Simulation summary

Compound, Case, Method, Remark, Result
P-site vacancy close to the Al2O3/InP(001) interface (In-terminated substrate), "4.9 Å into the InP from interface 2, the lower cation-terminated (001) face of InP against Al2O3, at a site bonded to 4 In", r2SCAN, one site in one model; one charge is only metastable; the same calculation in HSE06 missed its lab check, transition level above valence band of InP (+2/+1) -0.32 eV
near-interfacial O vacancy in the HfO2/InP(001) heterostructure (In-terminated substrate), "1.2 Å into the amorphous HfO2 from interface 1, the upper cation-terminated (001) face of InP against HfO2, at a site bonded to 2 Hf + 1 In", r2SCAN, one site in one model; a metastable level in HSE06; the same calculation in HSE06 missed its lab check, transition level above valence band of InP (+1/0) 0.68 eV